Crystal & Symmetry & Case & Functional & Remark & Result \\
\hline
Re3Se5Te & - & isolated sheet & r2SCAN & doubtful & work function 4.02 eV \\
V3Mn3Sn2 & Amm2 & - & r2SCAN & doubtful & density of states within about 0.2 eV of the Fermi level 0.823 states/eV per atom; spin polarisation near the Fermi level 23.17 %; largest spin moment on one atom 2.511 μB \\
Cu3Au-type Ni3Pt & - & - & r2SCAN & - & bulk modulus 226 GPa \\
hexagonal Ni2In & P63/mmc & at 8 GPa & r2SCAN & - & calculated band gap 0.00 eV \\
Sr3CdFe2O6 & C2/m & - & PET-OMat-S (machine-learned potential) & - & lowest optical phonon at the zone centre (negative if imaginary) -56.49 cm⁻¹ \\
scheelite-type potassium tetraoxotechnetate(VII) & - & at 9 GPa & r2SCAN & without LO-TO splitting & highest zone-center phonon frequency 978 cm-1 \\
ordered Ga0.5Al0.5N & P3m1 & -1% biaxial strain in the (0001) plane & PET-MAD-S 1.6 (machine-learned potential) & - & volume 10.7 Å³/atom \\
Na3Li3NiO4 & P6_3mc & - & PBE+U & - & largest spin moment on one atom 1.740 μB \\